We ran r2SCAN on tetragonal Zr3Mn2Al in P4/mmm, no. 123 and found that its mean Bader charge (Zr) is 0.75 e, its mean Bader charge (Mn) is -0.69 e and its mean Bader charge (Al) is -0.87 e. When triclinic KAgHgBr6 in P1, no. 1 is calculated with r²SCAN+rVV10, the mean Bader charge (K) is 0.87 e, the mean Bader charge (Ag) is 0.51 e, the mean Bader charge (Hg) is 0.71 e and the mean Bader charge (Br) is -0.35 e. When triclinic C15H14FNO2 in P-1, no. 2 is calculated with r²SCAN+rVV10, the mean Bader charge (C) is 0.17 e, the mean Bader charge (H) is 0.14 e, the mean Bader charge (O) is -1.24 e, the mean Bader charge (N) is -1.34 e and the mean Bader charge (F) is -0.69 e. We ran r²SCAN+U on triclinic NiFe2Ti3(PO4)6 in P1, no. 1 and found that its mean Bader charge (Ni) is 1.47 e, its mean Bader charge (Fe) is 1.59 e, its mean Bader charge (Ti) is 2.49 e, its mean Bader charge (P) is 3.90 e and its mean Bader charge (O) is -1.48 e. We ran r²SCAN+rVV10 on monoclinic CrTaTe4 in C2/m, no. 12 and found that its mean Bader charge (Cr) is 0.98 e, its mean Bader charge (Ta) is 1.44 e and its mean Bader charge (Te) is -0.60 e. We ran r2SCAN on tetragonal Rh4Pt4Sb in I4/mmm, no. 139 and found that its mean Bader charge (Rh) is 0.03 e, its mean Bader charge (Pt) is -0.27 e and its mean Bader charge (Sb) is 0.97 e. When monoclinic Ti2TaRh3 in P2/m, no. 10 is calculated with r2SCAN, the mean Bader charge (Ti) is 1.44 e, the mean Bader charge (Ta) is 1.01 e and the mean Bader charge (Rh) is -1.30 e. We ran r²SCAN+rVV10 on trigonal NaInTaCl6 in P-31c, no. 163 and found that its mean Bader charge (Na) is 0.88 e, its mean Bader charge (In) is 0.86 e, its mean Bader charge (Ta) is 2.30 e and its mean Bader charge (Cl) is -0.67 e.